Simulation summary

Calculations on initially clean monoclinic WO$_3$(001) with 0.9 × 10¹⁴ O atoms per cm² replaced, each by 2 F atoms (surface unit cell of 1.08 nm²) with r2SCAN+rVV10 (remark: from a provisional projection) yield an average per-bond F–W ICOHP of introduced fluorine (coordinated by 2 W, at least one exceeding its height by more than 0.6 Å) of -3.25 eV and an average order of the F–W bonds as given by ICOBI for introduced fluorine (coordinated by 2 W, at least one exceeding its height by more than 0.6 Å) of 0.33.